DFT results

MgCdZn4O6 (magnesium cadmium zinc oxide) (P3m1, No. 156) | PBE+D3 | computed widest gap near the Fermi level: 0.557 eV | computed gap between filled and empty levels: 0.557 eV
Mn2NiAg (P4/mmm) | MACE-MPA-0 (machine-learned potential) | shear modulus (Hill average): 46.72 GPa | Young's modulus (Hill average): 123.3 GPa | elastic constant C11: 169.7 GPa | elastic constant C12: 63.83 GPa | elastic constant C13: 105.8 GPa | elastic constant C33: 134.8 GPa
intermetallic RhCo (P-6m2, No. 187) | SevenNet-l3i5 (machine-learned potential) | elastic constant C44: 67.82 GPa | Poisson's ratio (Hill average): 0.323 | longitudinal speed of sound in a polycrystal: 5.140 km/s | transverse speed of sound in a polycrystal: 2.627 km/s | elastic Debye temperature: 377.0 K
intermetallic Li5In4 (P-3m1, No. 164) | DFT (LDA) (remark: doubtful: it includes the strain energy of another functional's geometry) | formation energy: -0.37 eV/atom
Cu3Au-type PdCu3 | DFT (PBE) (remark: doubtful: it includes the strain energy of another functional's geometry) | formation energy: -0.07 eV/atom
TaMoAs2I2 (Cm, No. 8) | PBE+D3(BJ) | lattice constant a: 12.88 Å | lattice constant b: 3.494 Å | lattice constant c: 6.066 Å | density: 8.379 g/cm³ | mean distance to the nearest neighbour: 2.629 Å | β of the conventional cell: 99.02 °
Al2PAs (Cm, No. 8), Sn incorporated on the Al sublattice (site 2 of 6), 1-in-18 replacement | DFT (PBE) | computed widest gap near the Fermi level: 1.453 eV | computed gap between filled and empty levels: 0.000 eV
Nb4TaC5 (niobium tantalum carbide) (Amm2, No. 38) | DFT (r2SCAN) | density of states within about 0.4 eV of the Fermi level: 0.722 states/eV per atom
SrInAl2Sb (strontium indium aluminum antimonide) (P3m1, No. 156), (11-20) surface, film 9.0 angstroms in thickness | DFT (PBEsol) | surface energy: 0.54 J/m2
HfGeSi4N8 (I-4) | PET-OMat-S (machine-learned potential) (remark: doubtful: the cell and its end members may not have kept one structure) | energy of mixing from GeSi2N4 and HfSi2N4 in the I-42d structure: 55.65 meV/atom
intermetallic TiCo2Al2 (I4mm, No. 107), (110) surface, film 6.0 angstroms in thickness | DFT (PBEsol) | mean distance to the nearest neighbour: 2.407 Å | distance between the film's outermost nuclei: 4.240 Å | shortest distance between two atoms: 2.370 Å
In3Ga2P3As2 (Imm2) | DFT (PBEsol) | computed widest gap near the Fermi level: 0.443 eV | computed gap between filled and empty levels: 0.443 eV